{"compound": "hydroxylated monoclinic HfO2(001), with 7.6 bridging OH per nm², then modified (OH replaced by Br: 3.8 per nm²)", "system": "recoil ejection of Br from the surface, Br recoil perpendicular to and away from the surface, site 0.87 Å below the outermost atom, 2 Br–Hf surface bonds, cell area 1.06 nm², 0 K", "method": "r2SCAN molecular dynamics", "remark": "not checked against measurements", "outward E_kin of Br after escape (estimate for 7.933 eV recoil) [eV]": 1.98}
{"compound": "diamond-cubic Ge", "space_group": "Fd-3m", "system": "point defect Cr_i, at the measured lattice, charge +1, spin 5/2, about Td symmetry, nucleus: Ge with 4 Ge at 2.45 Å, 4.71 Å from the atom with the most spin, mean of 12 alike", "method": "DD-PBE0 on HSE06 geometries", "Voronoi spin population of the atom [electrons]": 0.008}
{"compound": "the reaction N2H4* → 2 NH2* on Rh(211) precovered with 9.4 NH per nm²", "system": "1.07 nm² cell", "method": "harmonic transition-state theory on optB88-vdW//rev-vdW-DF2", "remark": "the same calculation in rev-vdW-DF2 missed its lab check on clean surfaces' barriers; the barrier may be too high, as the path starts above the reactants' lowest state; the layer rearranges into a higher form than its reference, and a lower one may exist; any barrier to entering the layer is left out", "log10 γ (reaction probability per gas-phase collision with the surface, no blocking by the layer, 300 °C)": -4.8}
{"compound": "diffusion of the pair of substitutional Ta and a vacancy on Al sites along the Σ5 (210)[001] symmetric tilt grain boundary in L12 Al3Sc", "method": "GGA-PBEsol", "remark": "not checked against measurements", "energy of the defect at the boundary minus that of the same defect in bulk Al3Sc [eV]": -1.24}